crystal & symmetry & case & functional & remark & result \\
\hline
InGaZnO$_4$ with an amorphous structure & - & In atom (bonded to 6 O at 2.11 to 2.40 Å), defect-free, quenched sample 8 & LAK on r²SCAN geometries & such values missed their lab check, which had only other elements; a learned potential made the glass & quadrupole coupling C_Q of ¹¹⁵In 149 MHz \\
α-quartz SiO2 & P3221 & N on O's site next to interstitial H, charge -1, spin 1/2, about C1 symmetry, nucleus: H with 1 N at 1.08 Å, part of the defect and with the most spin & HSE06 hybrid DFT & this charge is never the stable one & principal ¹H hyperfine value (smallest in size) -6.34 MHz; principal ¹H hyperfine value (middle in size) -7.08 MHz; principal ¹H hyperfine value (largest in size) 72.4 MHz \\